Computed values

Task: estimate the LDA result for Nb3WO8 (C222).
Answer: mean distance from W to its 6 nearest neighbours 2.023 Å

Q: What does PBE give for monoclinic MoWReO9 (#10)?
A: The mean distance from W to its 6 nearest neighbours is 1.918 Å and the mean distance from Re to its 6 nearest neighbours is 1.895 Å.

Q: What does r2SCAN+D3(BJ) give for orthorhombic W2MoNbSe8 (#25)?
A: The mean distance from W to its 6 nearest neighbours is 2.536 Å.

Q: What does r2SCAN give for monoclinic ordered Ta2Mo0.5W0.5CN2 (#8)?
A: The mean distance from W to its 6 nearest neighbours is 2.147 Å and the mean distance from Mo to its 6 nearest neighbours is 2.159 Å.

Task: estimate the PBEsol result for orthorhombic ordered Mo0.5W0.5SiO4 (#71).
Answer: mean distance from W to its 6 nearest neighbours 2.008 Å

Task: estimate the PBEsol result for monoclinic ordered Mo0.5W0.5O2 (#7).
Answer: mean distance from W to its 6 nearest neighbours 1.999 Å

Q: What does r2SCAN give for monoclinic SnW2TiS8 (#12)?
A: The mean distance from W to its 6 nearest neighbours is 2.414 Å.

Q: What does r2SCAN give for orthorhombic WNbTa2O8 (#47)?
A: The mean distance from W to its 6 nearest neighbours is 2.032 Å.